Calculated properties

1. hydroxylated monoclinic HfO2(-111), with 2.3 terminal OH and 2.3 bridging OH per nm², reaction [C6H6N]* + MoCl5 → Cl* + [C6H6N]MoCl4 at a full inhibitor layer of aniline (bound by aniline + OH* → C6H6N* + H2O; 4.6 per nm²), 1.31 nm² cell, gas at 10 Pa: transition-state theory on r2SCAN+rVV10 (remark: not checked against measurements; a higher saddle may lie on the way; an unconfirmed saddle; with estimated vibrations) log10 of the site-normalised net rate (s⁻¹) at 250 °C, parallel reactions not considered -23.1, log10 of the site-normalised net rate (s⁻¹) at 400 °C, parallel reactions not considered -18.2, log10 of the site-normalised net rate (s⁻¹) at 550 °C, parallel reactions not considered -15.0